Simulation summary

underdense amorphous InGaZnO4 of density 5.53 g/cm³, 12 O atoms (those within 4 Å of the defect) at an O vacancy (charge +2; the missing O was bonded to 1 In, 2 Ga and 1 Zn; nearest metals Ga at 2.1 Å, Ga at 2.2 Å, In at 2.5 Å, Zn at 2.8 Å and Ga at 3.7 Å) by r²SCAN (remark: not checked against measurements; a learned potential made the glass; without the cell's charged background, about 0.2 eV higher per unit of positive charge) -> average initial-state O 1s core-level binding energy shift relative to the same atoms in the defect-free structure 0.19 eV